{"formula": "YPtP", "sg": "#187", "case": "(11-20) slab, 8.2 Å film", "xc": "DFT-PBEsol", "density of states N(E) averaged over approximately EF ± 0.2 eV [states/eV per atom]": 0.384}
{"formula": "Ca2Cu3Ge", "sg": "#194", "case": "(10-10) slab, 9.2 Å film", "xc": "DFT-PBEsol", "density of states N(E) averaged over approximately EF ± 0.2 eV [states/eV per atom]": 0.502}
{"formula": "Ca6Mg2N", "sg": "Fm-3m", "case": "(111) surface, 5.9 Å film", "xc": "DFT-HSE06", "density of states N(E) averaged over approximately EF ± 0.2 eV [states/eV per atom]": 0.865}
{"formula": "PtPd8As2", "sg": "#12", "case": "(1 1 0) slab, 3.8 Å film", "xc": "DFT-HSE06", "density of states N(E) averaged over approximately EF ± 0.2 eV [states/eV per atom]": 0.430}